Simulation summary

According to rSCAN, Al<sub>4</sub>SeS<sub>3</sub>Cl<sub>4</sub> (space group P3m1) (remark: doubtful) has a m<sub>h</sub>* (harmonic average over directions) of 1.435 m₀.

At the AM05 level, Zn<sub>3</sub>Pd<sub>2</sub>Sc (space group P4mm) shows a near-Fermi-level density of states (DOS, window half-width ≈ 0.4 eV) of 0.451 states/eV per atom.

According to PBEsol, ordered Mg<sub>0.5</sub>Zn<sub>0.5</sub>Te (space group Pmn2<sub>1</sub>) has a volume per atom of 31 Å^3/atom.

According to r2SCAN+SOC, AgCu<sub>4</sub>Au (space group F-43m) has a volume per atom of 13 Å^3/atom.

According to PBEsol, InNbTa<sub>2</sub> (space group P4/mmm) (at the lattice parameters of Zr<sub>2</sub>NbIn) has a nearest-neighbor distance averaged over all atoms of 2.937 angstrom and an average distance from the Ta site to its 14 nearest neighbors of 3.192 angstrom.

At the rVV10 level, TeBr<sub>3</sub> (space group Cm) (at a pressure of 1.5 GPa) shows a softest optical mode frequency at q = 0 (negative if unstable) of 38.17 cm^-1.

According to LDA, Hg<sub>2</sub>Cd<sub>4</sub>S<sub>3</sub>Te<sub>3</sub> (space group Cm) has a calculated energy band gap of 0.0 eV.

At the TPSS level, GaTlK<sub>2</sub>Se<sub>6</sub> (space group Cm) (remark: doubtful) shows a conduction-band effective mass of 0.42 m₀.

At the HSE06 level, AlNiTa (space group P-6m2) (at the lattice parameters of TaNiGa) shows a near-Fermi-level density of states (DOS, window half-width ≈ 0.2 eV) of 0.323 states/eV per atom, a spin polarization near E<sub>F</sub> of -18.46 % and a maximum local spin moment of 0.485 μB.

According to PBEsol, tricalcium dinitride (space group P6<sub>3</sub>/mmc) (remark: without LO-TO splitting) has a highest Γ-point phonon frequency of 504 cm^-1.

According to PBEsol, lanthanum orthotantalate (space group I4<sub>1</sub>/a) has a softest optical mode frequency at q = 0 (negative if unstable) of 57.91 cm^-1.

According to HSE06, Zn<sub>2</sub>AuMg (space group I-4m2) has a near-Fermi-level density of states (DOS, window half-width ≈ 0.2 eV) of 0.194 states/eV per atom and a ⟨v<sub>F</sub>⟩ of 12.72 10⁵ m/s.